First-principles data

Calculations on an atomically thin sheet of GaSbSeTe2 (on the lattice of InSbSeTe2) with HSE03 (remark: doubtful) yield an E_vac − E_CBM of 4.5 eV.
With LAK, we obtain for a sheet of Sb2Te3 an E_vac − E_CBM of 4.0 eV.
With LAK, we obtain for an atomically thin sheet of GeSb2STe3 (remark: doubtful) an E_vac − E_CBM of 4.5 eV.
Calculations on an atomically thin sheet of Sb2S3 (antimony(III) sulfide) (+2% uniaxial strain in its plane, at right angles to a shortest lattice vector, other dimensions held) with LDA yield an E_vac − E_CBM of 4.5 eV.
With r2SCAN, we obtain for a sheet of CaZnCl4 (+1.5% biaxial strain in its plane) an E_vac − E_CBM of 3.7 eV.
With HSE06, we obtain for a sheet of GeSc2Te4 (+2.4% uniaxial strain along a shortest lattice vector, other dimensions held) an E_vac − E_CBM of 4.2 eV.
With HSE06, we obtain for an atomically thin sheet of CdCl2 (cadmium(II) chloride) (+3% uniaxial strain in its plane, at right angles to a shortest lattice vector, other dimensions held) an E_vac − E_CBM of 3.6 eV.
Calculations on an atomically thin sheet of GePH6F with PW91 (remark: doubtful) yield an E_vac − E_CBM of 2.1 eV.
With HSE06@PBE, we obtain for an atomically thin sheet of WSeTe (remark: doubtful) an E_vac − E_CBM of 3.5 eV.
With PBE, we obtain for an atomically thin sheet of ordered W0.5Mo0.5O3 (+0.5% uniaxial strain along a shortest lattice vector) (remark: doubtful) an E_vac − E_CBM of 6.9 eV.
Calculations on a sheet of ZrSSe with HSE06+SOC (remark: doubtful) yield an E_vac − E_CBM of 4.9 eV.
Calculations on a sheet of Sb2Se3 with PBEsol yield an E_vac − E_CBM of 4.5 eV.